First-principles data

Compound; Case; Method; Remark; ¹⁷O quadrupolar coupling constant C_Q [MHz]; Electric-field-gradient (EFG) asymmetry η
a-InGaZnO4; "O atom (bonded to 1 In, 1 Ga and 2 Zn; 2.99 Å from the defect) at an O vacancy holding one H (charge -1; as H on metal; the missing O was bonded to 2 In and 2 Zn; nearest metals Zn at 1.6 Å, Zn at 2.2 Å, In at 2.3 Å, In at 2.6 Å and Zn at 3.1 Å)"; DFT-r2SCAN; "such values missed their lab check; a learned potential made the glass; it may ionize in a larger cell; metals trap two of the electrons, and in HSE06 such forms are almost never as stable as charge +1; includes a lasting rearrangement of the glass"; -3.12; 0.66